Computed values

amorphous SiO₂ surface with an F coverage of 4.1 nm⁻², etch step (*O)SiF3 + Cl(g) → *O• + SiClF3(g) (Cl• breaking the last Si-O back bond, from the Si side; once the site has reacted with 1 HF), initial first coordination shell of one Si: F at 1.56, 1.56, 1.57 Å and O at 1.60 Å, in-plane cell area 1.45 nm² by r2SCAN+rVV10 (remark: not checked against measurements; one patch of a glass that a learned potential made; one site of one small amorphous model; the surface is metastable, as it has a lower form; without the halogen atom's spin-orbit coupling) -> ΔE_ads before reaction (negative if bound) -0.25 eV, ΔE_rxn (separated reactants → separated products) 1.24 eV, E(adsorbed products) − E(separated reactants) 0.77 eV
hydroxylated bixbyite In₂O₃ (111) bearing 3.4 bridging OH/nm², reaction O-H* + ZrCl4 → O-ZrCl3* + HCl (first ligand exchange), cell area 1.78 nm² by RPBE//r2SCAN+rVV10 (remark: not checked against measurements; includes a rearrangement of the surface) -> ΔE_ads of the pre-reaction complex (negative when bound) -0.64 eV
fluorinated m-ZrO₂(1̄11), F areal density 18.0 × 10¹⁴ cm⁻², ligand transfer F* + SiCl4 → Cl* + SiFCl3, which hands Cl to a top Zr atom (originally bonded to 5 F and 3 O; already with 1 Cl in place of as many F), 1.33 nm² supercell by HSE06-D3(BJ)//r2SCAN+rVV10 (remark: not checked against measurements; the starting surface has a lower form; the surface is metastable, as it has a lower form) -> ΔE_ads before reaction (negative if bound) -0.59 eV, E(adsorbed products) − E(separated reactants) 0.01 eV, energy of reaction from isolated reactants to desorbed products, with the surface in its most stable structure found -0.12 eV
OH- and H-covered (101̄0) face of AlN (one OH on each topmost aluminum, one H on each topmost nitrogen), etch step *Al + *NH2 + HCl(g) → *Al-Cl + NH3(g) (HCl turning NH2 into NH3; once the site has reacted with 1 HCl), cell area 0.93 nm² by r2SCAN+rVV10 (remark: not checked against measurements; the surface is metastable, as it has a lower form) -> ΔE_ads prior to reaction (< 0 when bound) -0.49 eV
silicon (100) surface in the 2×1 reconstruction with one bromine atom at each end of every dimer, etch step (*Si)2SiBr2 + H2O(g) → (*Si)SiBr2(OH) + *SiH (H2O breaking the Si-Si back bond; once the site has reacted with 1 Br2), cell area 1.18 nm² by r2SCAN+rVV10 (remark: not checked against measurements; includes the strain of a crowded layer; one ligand starts as a bridge to another atom) -> ΔE_ads prior to reaction (< 0 when bound) -0.24 eV, reaction energy at the most favourable site found (product relative to separated reactants) -1.60 eV
α-AlF₃(011̄2) at its sixfold-coordinated site, ligand transfer F* + TiCl4 → Cl* + TiFCl3, which hands Cl to a top Al atom (originally bonded to 6 F; already with 2 Cl in place of as many F), 1.92 nm² supercell by HSE06-D3(BJ)//r2SCAN+rVV10 (remark: not checked against measurements) -> ΔE_ads before reaction (negative if bound) -1.49 eV
LaF3(0001), ligand transfer F* + Ga(NMe2)3 → NMe2* + GaF(NMe2)2, which hands NMe2 to a top La atom (originally bonded to 9 F), 1.33 nm² cell by RPBE//r2SCAN+rVV10 (remark: not checked against measurements) -> ΔE_ads before reaction (negative if bound) 0.34 eV, ΔE_rxn (separated reactants → separated products) 1.55 eV, E(adsorbed products) − E(separated reactants) 1.50 eV, desorption energy of the gaseous reaction product 0.04 eV
Cl-terminated Si₀.₅Ge₀.₅(100)-(2×1) with one Cl per dimer atom, etch step (*Si)2SiCl2 + Cl2(g) → (*Si)SiCl3 + *SiCl (Cl2 breaking the Si-Si back bond; once the site has reacted with 1 Cl2), reacting Si initially bonded to two Cl (2.04, 2.06 Å) and two Si (2.33, 2.33 Å), breaking the 2.33 Å bond, cell area 1.22 nm² by RPBE//r2SCAN+rVV10 (remark: not checked against measurements; includes the strain of a crowded layer; one random arrangement of the alloy) -> ΔE_ads prior to reaction (< 0 when bound) 0.09 eV, ΔE_rxn from isolated reactants to product -1.30 eV
Ge(111) capped by a monolayer of H, one on each topmost Ge, etch step (*Ge)GeH2(OH) + H(g) → *Ge• + GeH3(OH)(g) (H• breaking the last Ge-Ge back bond), 1.25 nm² supercell by HSE06-D3(BJ)//r2SCAN+rVV10 with a ωB97M-V cluster correction (remark: not checked against measurements) -> ΔE_ads before reaction (negative if bound) 0.04 eV, ΔE_rxn (separated reactants → separated products) -0.92 eV, E(adsorbed products) − E(separated reactants) -1.22 eV, desorption energy of the gaseous reaction product 0.30 eV
bare Ag(111) surface, etch step CF4(g) → CF3 (on 1 Ag) + F (on 3 Ag) (CF4 breaking its C-F bond), 1.15 nm² supercell by rev-vdW-DF2//r2SCAN+rVV10 (remark: not checked against measurements) -> ΔE_ads before reaction (negative if bound) -0.12 eV, reaction energy referenced to the separated reactants 0.73 eV
β-Si3N4(0001) with 6.0 OH and 6.0 NH per nm², etch step (*N)2(*NH)Si(OH) + H2O(g) → (*N)(*NH)Si(OH)2 + *NH (H2O breaking the Si-N back bond (to *N), with a neighbouring group of the surface as the proton's relay), 1.50 nm² cell by HSE06-D3(BJ)//r2SCAN+rVV10 (remark: not checked against measurements; the surface is metastable, as it has a lower form) -> ΔE_ads prior to reaction (< 0 when bound) -0.58 eV, ΔE_rxn from isolated reactants to product 0.77 eV, reaction energy at the most favourable site found (product relative to separated reactants) 0.11 eV
clean GaN(10-10), reaction SiH2Cl2(g) → SiH2Cl* + Cl* (dissociative adsorption; SiH2Cl goes to the Ga atom and Cl to the N atom) at two top atoms that face each other across a trough (bare Ga and bare N), 1.32 nm² cell by HSE06-D3(BJ)//r2SCAN+rVV10 (remark: not checked against measurements) -> adsorption energy of the reactant before it reacts (negative values mean binding) -0.86 eV, energy of reaction, from isolated reactants to product 0.83 eV
(011̄2) facet of InF₃, ligand transfer F* + Si(CH3)3(NMe2) → NMe2* + SiF(CH3)3, which hands NMe2 to a top In atom (originally bonded to 6 F), 1.17 nm² supercell by r2SCAN+rVV10 (remark: not checked against measurements) -> ΔE_ads before reaction (negative if bound) -1.13 eV, ΔE_rxn (separated reactants → separated products) -0.83 eV, E(adsorbed products) − E(separated reactants) -0.72 eV
bare Au(111) surface, reaction AlMe3 → AlMe2* + Me* (dissociative adsorption), 1.16 nm² supercell by r2SCAN+rVV10 (remark: not checked against measurements) -> adsorption energy of the reactant before it reacts (negative values mean binding) -1.03 eV, energy of reaction, from isolated reactants to product -1.06 eV
hydroxylated α-Al₂O₃(0001), with 15.3 bridging OH per nm², reaction O-Ti(OiPr)3* + H2O → O-Ti(OH)(OiPr)2* + iPrOH (co-reactant's ligand exchange; following O-H* + Ti(OiPr)4 → O-Ti(OiPr)3* + iPrOH; the grafted Ti is bonded to one O and two OH of the surface), cell area 1.37 nm² by HSE06-D3(BJ)//r2SCAN+rVV10 (remark: not checked against measurements) -> ΔE_ads of the pre-reaction complex (negative when bound) -0.71 eV, ΔE_rxn (separated reactants → separated products) 0.35 eV, E(separated products) − E(separated reactants) at the best site found 0.27 eV, energy change on going from infinitely separated reactants to surface-bound products, before any desorb -0.31 eV, ΔE for desorption of the volatile product 0.65 eV
amorphous HfO2 with 6.7 OH per nm², reaction O-H* + TaCl5 → O-TaCl4* + HCl (first ligand exchange), 1.19 nm² cell by rev-vdW-DF2//r2SCAN+rVV10 (remark: not checked against measurements; one patch of a glass that a learned potential made; other bonds change too) -> adsorption energy of the reactant before it reacts (negative values mean binding) -1.97 eV
otherwise bare GaAs(110), reaction H2(g) + Cl* → H* + HCl(g) (exchange with a surface group; the molecule's H atom bonds to the surface group's Cl atom, and the rest of the molecule stays on the surface) at a surface Ga atom, H adsorbed on a neighbouring As atom, 1.35 nm² slab cell by r2SCAN+rVV10 (remark: not checked against measurements) -> adsorption energy of the reactant before it reacts (negative values mean binding) -0.11 eV, ΔE_rxn from the separated reactants to the separated products 1.14 eV
hydroxylated anatase TiO₂(001) surface with a terminal OH density of 4.7 nm⁻², reaction O-TiI3* + H2O → O-TiI2(OH)* + HI (co-reactant's ligand exchange; following O-H* + TiI4 → O-TiI3* + HI; the grafted Ti is bonded to one O and one OH of the surface), 1.28 nm² supercell by HSE06-D3(BJ)//r2SCAN+rVV10 (remark: not checked against measurements) -> adsorption energy of the reactant before it reacts (negative values mean binding) -0.95 eV, ΔE_rxn from the separated reactants to the separated products 0.11 eV, energy of the separated products relative to the separated reactants, at the best site found -0.09 eV, reaction energy excluding product desorption (separated reactants to adsorbed products) 0.01 eV, energy cost of desorbing the gaseous product from the surface 0.10 eV
hydroxylated β-Ga2O3(010), with 5.8 terminal OH and 5.8 bridging OH per nm², reaction O-GaEt2* + N2O → O-GaEt(OEt)* + N2 (oxidant's insertion; following O-H* + GaEt3 → O-GaEt2* + C2H6; the grafted Ga is bonded to one O and one OH of the surface), 1.37 nm² cell by RPBE//r2SCAN+rVV10 (remark: not checked against measurements) -> adsorption energy of the reactant before it reacts (negative values mean binding) 0.30 eV, ΔE_rxn from the separated reactants to the separated products -2.85 eV, energy of the separated products relative to the separated reactants, at the best site found -3.01 eV, reaction energy excluding product desorption (separated reactants to adsorbed products) -2.68 eV, energy cost of desorbing the gaseous product from the surface -0.16 eV
dimer-reconstructed diamond(100)-(2×1) capped with one H per dimer atom, etch step (*C)2(*CH)CH + NF2(g) → (*C)2(*CH)C• + NHF2(g) (NF2• taking H), cell area 1.01 nm² by r2SCAN+rVV10 (remark: not checked against measurements) -> ΔE_ads prior to reaction (< 0 when bound) -0.14 eV, ΔE (separated reactants → separated products) 1.32 eV
amorphous Si₂N₂O surface with 1.7 NH₂/nm², 3.4 OH/nm² and 3.4 NH/nm², etch step (*N)(*O)2SiF + H2O(g) → (*O)2SiF(OH) + *NH (H2O breaking the Si-N back bond), reacting Si with initial Si–F 1.59 Å, Si–O 1.62 and 1.62 Å and Si–N 1.70 Å, 1.70 Å bond cleaved, 1.18 nm² supercell by rev-vdW-DF2//r2SCAN+rVV10 (remark: not checked against measurements; one patch of a glass that a learned potential made; one site of one small amorphous model; the surface is metastable, as it has a lower form) -> ΔE_ads prior to reaction (< 0 when bound) -0.80 eV
bare Ni(100) surface, etch step CH3Cl(g) → CH3 (on 2 Ni) + Cl (on 4 Ni) (CH3Cl breaking its C-Cl bond), 0.96 nm² supercell by rev-vdW-DF2//r2SCAN+rVV10 (remark: not checked against measurements) -> ΔE_ads before reaction (negative if bound) -0.54 eV, reaction energy referenced to the separated reactants -2.17 eV